Calculated properties

| formula | space group | case | functional | remark | E_surf [J/m²] |
|---|---|---|---|---|---|
| Hf4AuGaN2 | P-6m2 | (11-20) facet, 8.0 Å film | r²SCAN+SOC | doubtful: it includes the strain energy of another functional's geometry | 2.03 |
| Zr2Ni2In | Cmmm | (110) facet, 11.3 Å film | r²SCAN+rVV10 | - | 2.27 |
| MoFe2B4 | Immm | (001) facet, 18.8 Å film | GGA-PBEsol | - | 2.74 |
| IrPt | P4/nmm | (100) facet, 5.5 Å film | r²SCAN | - | 2.23 |
| indium(II) telluride (InTe) | I4/mcm | (101) facet, 5.4 Å film | GGA-PBEsol | - | 0.22 |
| Sc4FeRh3 | I4/mmm | (100) surface, 4.5 Å film | r²SCAN | doubtful | 1.59 |
| PdAgF4 | C2/m | (100) facet, 14.3 Å film | HSE | doubtful: it includes the strain energy of another functional's geometry | 0.04 |
| MgHgI2 | R-3m | (11-20) facet, 12.3 Å film | optPBE-vdW | doubtful: it includes the strain energy of another functional's geometry | 0.19 |